{"formula": "CoPd5Bi4Se4", "sg": "C2", "xc": "r²SCAN", "calculated band gap [eV]": 0.00}
{"formula": "HfMo3O6", "sg": "C2", "xc": "r²SCAN", "crystal density [g/cm^3]": 7.79, "decomposition energy (negative if stable) [meV atom⁻¹]": 121, "cohesive energy (E_coh) [eV per atom]": 6.31, "density of states at the Fermi level [per eV per atom]": 0.19}